- Cr at the (11-24)[1-100] symmetric tilt grain boundary in hcp Ru, one solute atom per 0.65 nm²: r2SCAN meta-GGA (remark: this method missed its lab check) segregation energy from a substitutional site in bulk Ru (negative if bound) (most stable site) -0.32 eV